Compound; Case; Functional; Remark; Result
a-InGaZnO (In:Ga:Zn = 5:1:6); "O atom (bonded to 2 In and 3 Zn; 2.72 Å from the defect) at an O vacancy holding two H (charge +2; as one H on metal and a hydroxyl; the missing O was bonded to 1 In and 2 Zn; nearest metals Zn at 1.9 Å, Zn at 2.0 Å, In at 2.2 Å, Zn at 2.7 Å and Zn at 3.1 Å)"; LAK on r2SCAN geometries; "such values missed their lab check; a learned potential made the glass"; NQCC C_Q for ¹⁷O 1.98 MHz
Mg-doped wurtzite BeO with Mg on 16.7% of cation sites; stress-free, one quasi-random Be40Mg8O48 cell, uniform polarization reversal through the layered hexagonal structure; r2SCAN+rVV10; -; "saddle-point volume per cation site 16.41 Å³; c/a ratio at the saddle point 1.715; calculated band-gap energy (at the transition state) 5.97 eV"
α-cristobalite SiO2(101) with single silanols (one OH per surface Si) at 4.9 per nm²; "reaction O-WCl4* + BEt3 → O-WEtCl3* + BEt2Cl (ligand swap with a co-reactant; following O-H* + WCl5 → O-WCl4* + HCl; the grafted W is bonded to one O and one OH of the surface), 1.63 nm² cell"; transition-state theory on r2SCAN+rVV10; "not checked against measurements; the reference surface relaxed to a lower form"; "log10 k_ads→TS (k in s⁻¹) at 100 °C -1.0; log10 k_ads→TS (k in s⁻¹) at 200 °C 1.8; log10 k_ads→TS (k in s⁻¹) at 300 °C 3.6; log10 k_ads→TS (k in s⁻¹) at 400 °C 4.9"
crystalline silicon (Fd-3m) with 3.9×10²⁰ cm⁻³ of titanium impurities occupying 0.781% of the lattice sites; periodic array of neutral dopants, at the undoped r2SCAN lattice, site symmetry -43m; r²SCAN; not checked against measurements; "⟨dNN⟩ around Ti 2.499 Å; Ti off-centering distance 0.00 Å; average first-nearest-neighbor (1NN) distance at the host site prior to substitution 2.357 Å"